First-principles data

Task: estimate the rev-vdW-DF2 result for SiI₄ adsorbed on the clean Si-Co-Si-terminated CoSi₂(111) surface (non-dissociative adsorption, θ = 0.91 nm⁻²) (remark: at best metastable, as a reacted form is lower in r2SCAN+rVV10).
Answer: shortest bond from adsorbate I to surface Co 2.72 Å